Simulation summary

We ran PBEsol on rhombohedral ZrAl [R-3m, rhombohedral] and found that its average volume per atom is 19 Å3/atom.
When tetragonal Ag2InGaTe4 [I-4, tetragonal] is calculated with HSE06, the total magnetic moment per atom is 0.0 μB per atom.
When monoclinic Cs2KAcI6 [P2_1/c, monoclinic] is calculated with r2SCAN+rVV10, the ΔEf is -1.8 eV/atom.
When rhombohedral InSnTe [R-3m, rhombohedral] is calculated with r2SCAN, the average volume per atom is 37 Å3/atom.
We ran r2SCAN on monoclinic KCuFeF6 [P2_1/c, monoclinic] and found that its maximum on-site magnetic moment is 3.97 μ_B, its magnetic polarization J is 0.00 T and its energy by which FM order is favored over the best competing order is -32 meV per magnetic atom.
We ran r2SCAN on KLuTa2O7 [I-4m2] and found that its ΔEf is -3.2 eV/atom.
We ran r2SCAN on orthorhombic KP4N7 [Pnma, orthorhombic] and found that its ΔEf is -0.6 eV/atom.
We ran PBE on NdCuZnP2 [P2/m] (remark: 4f moments left out) and found that its total magnetic moment per atom is 0.0 μB per atom.
When tetragonal VBrF [I4_1md, tetragonal] is calculated with r2SCAN+U, the maximum on-site magnetic moment is 2.29 μ_B, the magnetic polarization J is 0.00 T and the energy by which FM order is favored over the best competing order is -19 meV per magnetic atom.
We ran r2SCAN on hexagonal ZrNiAs [P-62m, hexagonal] and found that its bulk modulus is 160 GPa.
When ReNF3 [I-4] is calculated with r2SCAN+rVV10, the average volume per atom is 14 Å3/atom.
When beta-tellurium(VI) oxide is calculated with r2SCAN, the dominant Raman peak position (shifts > 50 cm⁻¹) is 334 1/cm, the Raman scattering efficiency of the strongest peak above 50 cm⁻¹ is 1212.9 10⁻⁹ per cm and steradian, the combined scattering efficiency of all Raman peaks above 50 cm⁻¹ (longitudinal optical phonons omitted) is 1259.4 10⁻⁹ per cm and steradian, the integrated intensity of the strongest Raman peak relative to the total above 50 cm⁻¹ (LO modes excluded) is 96 % and the highest Γ-point phonon frequency without LO–TO splitting is 847 1/cm.
When tetragonal Be2UZrN4 [I-4, tetragonal] is calculated with r2SCAN, the ΔEf is -1.1 eV/atom.
When tetragonal cesium hexachlorobismuthate(III) [P4_2/m, tetragonal] is calculated with r2SCAN+rVV10, the hydrolysis reaction energy ΔE for HCl generation is 1.23 eV per H₂O.
We ran r2SCAN+rVV10 on NaCl-type neodymium monotelluride and found that its calculated density is 7.09 g/cm3, its energy above the convex hull of competing phases is -66 meV/atom and its Fermi-level density of states is 0.56 per eV per atom. Experimentally, it has a density of 7.4 g/cm³ (cubic, theoretical density).
When trigonal V5F12 [P312, trigonal] is calculated with r2SCAN+U, the energy by which FM order is favored over the best competing order is -35.7 meV per magnetic atom.
We ran HSE06 on tetragonal PbPdBr6 [P4_2/m, tetragonal] and found that its calculated minimum direct energy gap is 1.70 eV.
We ran r2SCAN on orthorhombic Na2CaO2 [Pnma, orthorhombic] and found that its calculated band gap is 2.9 eV.
We ran r2SCAN+rVV10 on Cs2TlBiBr6 [Fm-3m] and found that its calculated density is 4.67 g/cm3, its energy above the convex hull of competing phases is 41 meV/atom and its cohesive energy is 2.89 eV/atom.
We ran r2SCAN on tetragonal TaWOs [P4mm, tetragonal] and found that its average volume per atom is 16 Å3/atom.
When orthorhombic Y3Pd4Ge4 [Immm, orthorhombic] is calculated with r2SCAN, the ΔEf is -1.0 eV/atom.
We ran r2SCAN on tetragonal Th3IrAs2 [P4/nmm, tetragonal] and found that its ΔEf is -1.4 eV/atom.
When Cs2FeCl6 [Fm-3m] is calculated with r2SCAN+U+rVV10, the ΔEf is -1.5 eV/atom.
When Bi3Pt3O11 [Pn-3] is calculated with r2SCAN, the total magnetic moment per atom is 0.0 μB per atom.